Calculated properties

Within r2SCAN+rVV10, the ligand transfer O* + NbF5 → O-NbF4* + F*, which hands F to a top Si atom (originally bonded to 4 O) on a-SiO$_{2}$ with free OH at 1.4 per nm² (cell area 1.45 nm²) (remark: not checked against measurements; a lower path may exist; one patch of a glass that a learned potential made; the site is in a strained three-membered ring; the surface is metastable, as it has a lower form) is found to have an activation energy E$_{a}$, referenced to the adsorbed state of 1.14 eV, a relative energy of the transition state, with the separated reactants as zero of -0.09 eV, a reverse reaction barrier of 1.52 eV and an E$_{a}$,overall (largest rise from any state to a later one) of 1.14 eV.